Calculated properties

| compound | space group | system | theory | E_form [eV atom⁻¹] | expt. |
|---|---|---|---|---|---|
| K2HgSe2 | Ibam, #72 | - | r²SCAN+rVV10 | -0.98 | - |
| Pt3Si | I4/mcm, #140 | - | r2SCAN meta-GGA | -0.49 | Pt3Si (phase not stated): formation enthalpy -211 kJ/mol (298 K) |
| TlRh2SbO6 | C2/m, #12 | - | r²SCAN+rVV10 | -1.15 | - |
| NaCaZr2F11 | Cm | - | r2SCAN meta-GGA | -3.97 | - |
| CuPt-ordered InAlP2 | R3m | - | r2SCAN meta-GGA | -0.53 | - |
| Tl3InCl6 | Fm-3m, #225 | - | r²SCAN+rVV10 | -1.25 | - |
| KPtAs | P2_1/c, #14 | no spin | r2SCAN meta-GGA | -0.65 | - |
| K2ReCl4F2 | I4/mmm | - | r2SCAN meta-GGA | -1.95 | - |
| ordered Rb0.5Li0.5EuF3 | P4/nmm, #129 | - | DFT (PBE) | -3.37 | - |
| AgBr2 | R-3m, #166 | - | HSEsol | -0.26 | - |
| CsCoO2 | Cc, #9 | - | r²SCAN+U | -1.29 | - |
| Ni9Al7 | Pm-3m, #221 | no spin | DFT (PBE) | -0.58 | - |